Computed values

ordered K₀.₅Li₀.₅BeP in P-3m1, no. 164 | MS0 | electron effective mass m*: 0.57 m_e
Lu₂H₂ClI₃ in P3m1, no. 156 | r2SCAN+D3(BJ) | electron effective mass m*: 0.78 m_e